r²SCAN run on HfTi2Ge2 (P4/mbm), neutral C interstitial, 30-atom cell finished: density of states within about 0.4 eV of the Fermi energy = 0.585 states/eV per atom
r²SCAN run on Sc4AgCu (P4/mmm), Pt substituting for Cu, 1 in 4 (remark: doubtful) finished: density of states within about 0.4 eV of the Fermi energy = 0.820 states/eV per atom, net μ_spin per cell = 11.54 μ_B
r²SCAN run on Ti2VCN2 (I4/mmm), neutral N-on-C antisite, 30-atom cell finished: density of states within about 0.4 eV of the Fermi energy = 0.428 states/eV per atom
PET-MAD-S 1.6 (machine-learned potential) run on Ti2Mo2CN (Imm2) finished: E_f = -0.74 eV atom⁻¹
rVV10 run on CdClI (P21/m), sheet, 2 layers finished: cleaving energy = 0.24 J m⁻²
SevenNet-0 (machine-learned potential) run on MnAgAl₂ (No. 123), neutral Mn antisite on the Ag site (MnAg), 32-atom supercell, elemental reference states finished: formation enthalpy = 0.25 eV
HISS run on Fe2CoNi (R3m), (11-20) surface, 6.2 Å film (remark: doubtful: the cells may differ in a second way, such as a distortion that only some of them made, so their differences needn't come from the stated change) finished: density of states within about 0.2 eV of the Fermi energy = 0.172 states/eV per atom, spin polarization near the Fermi level = 43.14 %
BEEF-vdW run on Sc2FeAu (P4/mmm), neutral Sc-on-Fe antisite, 32-atom cell, from the pure elements (remark: doubtful: it includes the strain energy of another functional's geometry) finished: formation enthalpy = 1.51 eV